{"compound": "hydroxylated monoclinic ZrO2(-111), with 4.5 bridging OH per nm², carrying the product of O-H* + Mo(NtBu)2(NMe2)2 → O-Mo(NtBu)2(NMe2)* + HNMe2", "system": "reaction Mo(NtBu)2(NMe2)* + H2 → MoH(NtBu)2* + HNMe2, 1.33 nm² cell", "method": "r2SCAN+rVV10", "Bader partial charge on the reacting Zr atom in the transition-state structure [e]": 2.67, "Bader partial charge on the reacting Mo atom in the transition-state structure [e]": 2.27, "Bader partial charge on the reacting N atom in the transition-state structure [e]": -1.14}